| Formula | Symmetry | System | Functional | Result |
|---|---|---|---|---|
| PdNi5 | P-62m | - | HLE17 | total magnetic moment per atom 0.56 μB per atom |
| Ba2InGaO5 | Cm | +0.5% biaxial strain in the (001) plane | DFT-r2SCAN | lattice parameter a 11.42 Å; b 4.250 Å; c-axis lattice parameter 6.261 Å; D_calc 6.128 g cm⁻³; mean nearest-neighbor separation 2.101 Å; shortest Ga–neighbor distance in the first coordination shell 1.830 Å |